In2AlN2 (I-4m2) was studied in r²SCAN, where its magnetic moment per atom equals 0.00 μ_B/atom.

Within r2SCAN+U, Ca3Fe2Si4O14 (C2/c) is found to have a spin-spiral stabilization energy relative to the most stable collinear configuration of 0.0 meV per magnetic atom, a canting angle from collinear alignment of the spin spiral's closest spins that rotate relative to each other of 0.00 degrees and a twist rate of the spin spiral of 0 ° per nm.

Within HSE06, Ni3CoO4 (R-3m) is found to have a max. atomic moment of 2.60 Bohr magnetons, a μ_0M_s of 0.16 T and a min(E_non-FM) − EFM of -95 meV per magnetic atom.

Within r²SCAN, the (211) surface of beta-SrBr2 (Fm-3m) is found to have a surface energy of 0.29 J/m^2.